| crystal | space group | case | theory | remark | workfunction [eV] |
|---|---|---|---|---|---|
| GaNiPtRh | F-43m | (110) facet, 8.4 Å film | r2SCAN meta-GGA | doubtful | 4.8 |
| Al4Mo | I4/m | (100) facet, 6.5 Å film | HSE06 hybrid DFT | - | 4.7 |